First-principles data

With r²SCAN+SOC, we obtain for a rhenium-for-scandium substitution (Re<sub>Sc</sub>) in NaCl-type ScSe (6.25% Re substitution) a DOS near E<sub>F</sub> (about ±0.4 eV) of 0.561 states/eV per atom. With DFT-r2SCAN, we obtain for neutral argon in an interstitial position (Ar<sub>i</sub>) in lanthanum iron iridium germanide (La<sub>2</sub>FeIr<sub>4</sub>Ge<sub>3</sub>) [P-4m2] (supercell size: 30 atoms) (remark: not the ground state) a DOS near E<sub>F</sub> (about ±0.4 eV) of 0.469 states/eV per atom, an electron spin polarization in an energy window around E<sub>F</sub> of -14.24 %, a total spin magnetic moment of the cell of 8.987 μ_B and a maximum site-projected spin moment of 3.170 μ_B. With DFT-HSE06, we obtain for a neutral carbon-site vacancy (V<sub>C</sub>) (next to 3 Ta and 3 W) in hafnium tantalum tungsten carbide (Hf<sub>2</sub>Ta<sub>2</sub>WC<sub>5</sub>) [R-3m] (supercell size: 40 atoms) a DOS near E<sub>F</sub> (about ±0.4 eV) of 0.205 states/eV per atom. Calculations on a neutral hafnium-site vacancy (V<sub>Hf</sub>) (site 2 of 3) in Hf<sub>3</sub>Zr<sub>3</sub>CN<sub>5</sub> [Pmm2] (supercell size: 24 atoms) with DFT-PBEsol yield a DOS near E<sub>F</sub> (about ±0.4 eV) of 0.251 states/eV per atom. With DFT-r2SCAN, we obtain for a neutral Sr vacancy (next to 3 Ca and 9 Sr) in Sr3Ca5 [R-3m] (32-atom cell) a DOS near E<sub>F</sub> (about ±0.4 eV) of 1.129 states/eV per atom. Calculations on a neutral oxygen self-interstitial (O<sub>i</sub>) in gadolinium bismuth oxide (Gd<sub>6</sub>BiO<sub>12</sub>) [R-3] (supercell size: 38 atoms) with DFT-r2SCAN yield a DOS near E<sub>F</sub> (about ±0.4 eV) of 0.212 states/eV per atom, an electron spin polarization in an energy window around E<sub>F</sub> of 93.36 %, a total spin magnetic moment of the cell of 82 μ_B and a maximum site-projected spin moment of 6.901 μ_B. Calculations on a neutral Mn vacancy (11-fold site) in Mn7P4 [P-6m2] (33-atom cell) with DFT-HSE06 yield a DOS near E<sub>F</sub> (about ±0.4 eV) of 0.319 states/eV per atom, an electron spin polarization in an energy window around E<sub>F</sub> of -17.97 %, a total spin magnetic moment of the cell of 55.76 μ_B and a maximum site-projected spin moment of 4.080 μ_B. Calculations on Al substituting for Si in TaIrSi [Pnma] (1 in 8) with HISS yield a DOS near E<sub>F</sub> (about ±0.4 eV) of 0.216 states/eV per atom. Calculations on a neutral mercury self-interstitial (Hg<sub>i</sub>) in rubidium lithium mercury fluoride (RbLiHgF<sub>6</sub>) [P312] (supercell size: 27 atoms) with optB88-vdW yield a DOS near E<sub>F</sub> (about ±0.4 eV) of 0.432 states/eV per atom. Calculations on K substituting for Ba in BaMg2Si2 [I4/mmm] (1 in 5) with DFT-PBEsol yield a DOS near E<sub>F</sub> (about ±0.4 eV) of 0.283 states/eV per atom. With LDA (VWN), we obtain for neutral hydrogen in an interstitial position (H<sub>i</sub>) in Ni [R-3m] (supercell size: 27 atoms) a DOS near E<sub>F</sub> (about ±0.4 eV) of 1.582 states/eV per atom, an electron spin polarization in an energy window around E<sub>F</sub> of -63.39 % and a maximum site-projected spin moment of 0.661 μ_B. With optPBE-vdW, we obtain for a gold-for-platinum substitution (Au<sub>Pt</sub>) in intermetallic RuPtAl<sub>2</sub> [P4/mmm] (1 out of 8) a DOS near E<sub>F</sub> (about ±0.4 eV) of 0.243 states/eV per atom. With BLYP, we obtain for GeBi<sub>2</sub>Se<sub>4</sub> [R-3m] (+0.8% biaxial strain in the (0001) plane, indexed on the ordered cell) a DOS near E<sub>F</sub> (about ±0.4 eV) of 0.462 states/eV per atom. With DFT-PBEsol, we obtain for neutral antisite arsenic on the titanium sublattice (As<sub>Ti</sub>) in ordered Zr<sub>0.5</sub>Ti<sub>0.5</sub>AsTe [Imm2] (supercell size: 30 atoms) a DOS near E<sub>F</sub> (about ±0.4 eV) of 0.321 states/eV per atom. With DFT (LDA), we obtain for V<sub>3</sub>C<sub>2</sub>Si [P6<sub>3</sub>/mmc] a DOS near E<sub>F</sub> (about ±0.4 eV) of 0.697 states/eV per atom. Calculations on BaSr<sub>2</sub>TiAl<sub>2</sub>O<sub>9</sub> [P-3m1] with DFT-r2SCAN (remark: doubtful: the average over energy may be far from the value at the Fermi level itself, and can even change the other way) yield a DOS near E<sub>F</sub> (about ±0.4 eV) of 0.619 states/eV per atom.